amorphous In-Ga-Zn oxide (In:Ga:Zn = 1:1:4), O atom (bonded to 2 Ga and 1 Zn; 3.05 Å from the defect) at interstitial H (charge +1; as a hydroxyl; nearest metals Zn at 2.3 Å, Ga at 2.4 Å, Ga at 2.7 Å, Zn at 2.8 Å and Zn at 3.2 Å)
functional: LAK on r2SCAN geometries
remark: such values missed their lab check; a learned potential made the glass; includes a lasting rearrangement of the glass
oxygen-17 quadrupolar coupling C_Q: 5.27 MHz

SiOCH, modeled as methylated amorphous SiO2 with 2.8 Si-CH3 and 1.4 OH per nm², reaction O-H* + Ru(EtCp)2 → O-Ru(EtCp)* + EtCpH (Ru(EtCp)2 = bis(ethylcyclopentadienyl)ruthenium) at a full inhibitor layer of butyltrihydroxysilane (bound by Si(nBu)(OH)3 → SiC4H11O3* + H*; 2.8 per nm²), 1.45 nm² supercell
functional: ωB97M-V//r2SCAN+rVV10
remark: not checked against measurements; one patch of a glass that a learned potential made; the slab may have a lower form
energy change of reaction from isolated reactants to adsorbed products: 1.50 eV
ΔE, separated reactants → separated products: 2.59 eV

single Zr atom adsorbed on bare Si(100) in the p(2×2) asymmetric-dimer reconstruction
functional: HSE06+D3(BJ)//r2SCAN+rVV10
remark: the same calculation in r2SCAN+rVV10 missed its lab check on metal adatoms; D3's coefficients switch near this geometry
E_ads (vs. isolated atom, negative = bound): -6.341 eV

NH2/NH-terminated amorphous Si3N4 (4.3 NH2/nm², 4.3 NH/nm²), reaction Mo(PhEt)2 → Mo(PhEt)* + PhEt (Mo(PhEt)2 = bis(ethylbenzene)molybdenum) at a full inhibitor layer of acetic acid (bound by AcOH + NH2* → C2H3O2* + NH3; 4.3 per nm²), less one molecule per cell,, 1.16 nm² supercell
functional: optB88-vdW//r2SCAN+rVV10
remark: not checked against measurements; from a constrained structure, not a true saddle; its edge-sharing tetrahedra may be unusually reactive; one patch of a glass that a learned potential made; the slab has a lower form; the true top may be higher
ETS − E(separated reactants): 0.62 eV
reaction barrier from the adsorbed state: 1.95 eV
inhibitor-induced shift in transition-state energy (inhibited minus uninhibited surface, each at its best site): 0.11 eV

Si nitride Si-N bond cleavage by H2F3⁻ (Si(OH)3-NH2 cluster, aqueous phase), 1 M etchant, 3 more waters treated explicitly, associative channel
functional: r2SCAN-D4/SMD//B3LYP-D4
remark: this method missed its lab check; the change with temperature is unreliable; ωB97M-V's Si-N barriers are far below those from measured etch rates
log10(k_Eyring/s⁻¹) per bond at 80 °C with 1 mol/L etchant: 9.5

ion-pair production in the gas phase (e + Nb(NH2)3 → Nb(NH2)2⁺ + NH2⁻ + e)
functional: PBE0-D3(BJ)//ωB97X-D3(BJ)
remark: not checked against measurements
thermodynamic energy threshold E_thr at 0 K: 9.59 eV

unsupported 8-cation-layer (110) slab cleaved from ferroelectric o-ZrO2 (Pca21), polarization along c, HF adsorbed on both sides, 1 per side per 37 Å² surface cell
functional: HSE06 on r2SCAN+rVV10 geometries
remark: not checked against measurements; sensitive to the arrangement of H; the k-mesh can miss a band edge
VBM depth below the mean vacuum level of the two faces: 8.23 eV
χ (mean of both faces): 2.72 eV
computed band gap Eg (counting any surface states): 5.50 eV

the reaction CHCHCHCCHCO* + O* → CCHCHCCHCO* + OH* on Ir(111)
functional: rev-vdW-DF2
remark: this method missed its lab check
reaction barrier referenced to the separately adsorbed reactants: 1.70 eV

CaF2 in Fm-3m, fluorite-type structure, in tension along [110], other stresses relaxed
functional: RPBE
remark: past the first instability in r2SCAN
σ_true at 12.5% tensile strain: 5.97 GPa
σ_true at 15% tensile strain: 6.56 GPa
σ_true at 17.5% tensile strain: 6.92 GPa
σ_true at 20% tensile strain: 7.16 GPa
σ_true at 22.5% tensile strain: 7.28 GPa
σ_true at 25% tensile strain: 7.30 GPa

amorphous indium gallium zinc oxide with an atomic ratio of In:Ga:Zn = 3:1:2, Zn atom (bonded to 4 O at 1.91 to 2.09 Å), defect-free quenched configuration #7
functional: LAK on r2SCAN geometries
remark: such values missed their lab check; a learned potential made the glass; the sign means little, as η is near 1
⁶⁷Zn quadrupole coupling C_Q (eQV_zz/h): 22.8 MHz

B-tantala, substitutional germanium on the tantalum site, best-case growth conditions for incorporation, μ_Ge = -3.25 eV and μ_Ta = -8.07 eV with the elemental standard states as zero
functional: r2SCAN with HSE06 band edges
remark: not checked against measurements
E_form at the VBM (q = +1): 1.89 eV
E_form at the VBM (q = 0): 2.44 eV
E_form at the VBM (q = -1): 3.48 eV
E_form at the VBM (q = -3): 12.30 eV
formation energy for EF in the middle of the band gap: 1.11 eV

balanced reaction MoCl4(g) + 2 CH3CH2OH(g) ⟶ Mo(s) + 4 HCl(g) + 2 CH3CHO(g)
functional: optB88-vdW//rev-vdW-DF2
remark: this method missed its lab check, putting depositions too far uphill
E_elec(products) − E_elec(reactants): 2.48 eV
reaction free energy ΔG(T = 200 °C, pi = 1 bar for each gas): 0.09 eV
reaction free energy ΔG(T = 300 °C, pi = 1 bar for each gas): -0.30 eV
reaction free energy ΔG(T = 400 °C, pi = 1 bar for each gas): -0.70 eV